Calculated properties

- Ge1 O8 Ti3 (P2/m): HSE06 hybrid DFT calculated minimum direct energy gap 3.26 eV, density 4.74 g cm⁻³, formation energy with respect to competing phases 28 meV/atom
- C16 Pt1 Si15 (Cm): HSE06 hybrid DFT calculated Eg 0.91 eV